According to r2SCAN+rVV10, one H2 molecule on free-standing monolayer h-BN with a ten-atom hole (two fused rings) whose 8 rim atoms each carry one H (the relaxed defect's two sides differ, and one is called the upper) has a zero-point correction to the energy relative to the free gas (at the transition state for passing through) of 0.069 eV. At the r2SCAN+rVV10 level, one CO molecule on free-standing nanoporous graphene (one C6 ring removed, 6 pore-edge C atoms replaced by O) shows a zero-point correction to the energy relative to the free gas (at the transition state for passing through) of 0.039 eV.